DFT results

compound  space group  case  theory  result
cubic NiCuAl$_2$ intermetallic  Fm-3m  -  OFR2  density of states within about 0.2 eV of the Fermi level 0.230 states/eV per atom; mean Fermi velocity 10.13 10⁵ m/s
Zr$_2$Nb intermetallic  -  (100) surface slab, roughly 8 Å in thickness, outermost Nb sites occupied by Mo  r²SCAN  density of states within about 0.2 eV of the Fermi level 1.091 states/eV per atom
orthorhombic Sr$_2$In$_3$ intermetallic  Fdd2  (100) face, slab thickness = 8.5 Å  HSE  density of states within about 0.2 eV of the Fermi level 0.566 states/eV per atom
monoclinic Ca$_2$PtAu intermetallic  P2$_1$/m  (010) face, slab thickness = 6.6 Å  HSE  density of states within about 0.2 eV of the Fermi level 0.422 states/eV per atom